Simulation summary

hydroxylated (101) face of α-cristobalite SiO2 with 4.9 OH nm⁻² present as single silanols, band of the bend of CH bonded to two C and Hf (mixed with the Si-O stretch of OH bonded to Si; the 5th highest in wavenumber of 6 such; 5 modes per cell) at the reacting site after the step O-H* + HfCp2Cl2 → O-Hf(C5H5)2Cl* + HCl, cell covering 1.6 square nanometres
functional: rev-vdW-DF2
remark: such values missed their lab check in r2SCAN+rVV10; the product may have lower forms
harmonic vibrational frequency (intensity-weighted average): 905 cm-1